Formula & Case & Method & Remark & ¹⁷O quadrupolar coupling constant C_Q [MHz] & Asymmetry parameter of the nuclear quadrupole interaction \\
\hline
amorphous InZnO_x (In/Zn = 2/1) & O atom (bonded to 3 In and 1 Zn; 3.01 Å from the defect) at an O vacancy (charge +2; the missing O was bonded to 3 In and 1 Zn; nearest metals Zn at 2.0 Å, In at 2.4 Å, In at 2.5 Å, In at 2.6 Å and In at 3.3 Å) & r2SCAN meta-GGA & such values missed their lab check; a learned potential made the glass & -3.52 & 0.71 \\